First-principles data

Ti2Si [I4/mcm, #140], (100)-oriented surface, 12.2 Å thick film | PET-MAD-S 1.6 (machine-learned potential) | surface energy: 2.87 J/m²
ScAgGa [Immm], (100) surface, 8.9 Å film | DFT (r2SCAN) | surface energy: 1.44 J/m²
Yb3Co [Pnma], (100) surface, 3.6 Å film | DFT (r2SCAN) (remark: doubtful) | surface energy: 0.77 J/m²
Ru2AuAl3 [P4/mmm, #123], (110)-oriented surface, 10.9 Å thick film | r2SCAN+SOC (remark: doubtful: it includes the strain energy of another functional's geometry) | surface energy: 1.85 J/m²